First-principles data

r2SCAN meta-GGA run on CuGeAs2 [No. 122] finished: modulus of elasticity in shear = 20 GPa, tensile modulus = 54 GPa
r2SCAN+rVV10 run on GaAlBi2 [No. 122] finished: ΔEf = 0.0 eV atom⁻¹
r2SCAN meta-GGA run on CuZr3(P2O7)4 [No. 1] (remark: the magnetic order is undecided) finished: magnetization M = 0.1 Bohr magnetons per atom
r2SCAN meta-GGA run on DyCuAl3 [No. 107] finished: V/N = 18 Å3/atom
r2SCAN meta-GGA run on Mg6Cu16Si7-type Ta6Ni16Ge7 finished: ρ = 11.58 g/cm3, energy above the lowest-energy combination of other phases = -12 meV/atom, E_coh per atom = 5.52 eV atom⁻¹, density of states at the Fermi level = 0.62 per eV per atom
HSE06 hybrid DFT run on Sr2GaGeP [P21/m] finished: V/N = 29 Å3/atom
r2SCAN+rVV10 run on (110)-oriented Mg2ZnS3 surface [No. 36] finished: ionization potential (IP) = 6.7 eV
r2SCAN+U run on CaNiP2O7 [P-1] finished: computed Eg = 4.4 eV
r2SCAN meta-GGA run on Ca2Zn3Ga [No. 8] finished: ρ = 4.62 g/cm3, energy above the lowest-energy combination of other phases = -2 meV/atom, E_coh per atom = 2.31 eV atom⁻¹, density of states at the Fermi level = 0.38 per eV per atom
r2SCAN+rVV10 run on Cu2Al2TeS3 [C2] finished: V/N = 20 Å3/atom
r2SCAN meta-GGA run on (0001)-oriented SrCu2Al3 surface [No. 191] finished: molecular H2O adsorption energy (DFT, r2SCAN) = -0.70 eV
r2SCAN meta-GGA run on SrCu2O2 [No. 141] finished: ΔEf = -1.5 eV atom⁻¹
r2SCAN+rVV10 run on Ba3MoO6 [R-3] finished: ΔEf = -2.8 eV atom⁻¹
r2SCAN+rVV10 run on L12 trinickel aluminide finished: bulk elastic modulus = 208 GPa; vs measured: bulk modulus = 173.9 GPa (L1_2)
LAK run on iron ditelluride (FeTe2) [No. 58] finished: magnetization M = 0.0 Bohr magnetons per atom
r2SCAN meta-GGA run on barium cobalt niobate (Ba3CoNb2O9) [No. 164] finished: ρ = 6.48 g/cm3, energy above the lowest-energy combination of other phases = -20 meV/atom, E_coh per atom = 6.24 eV atom⁻¹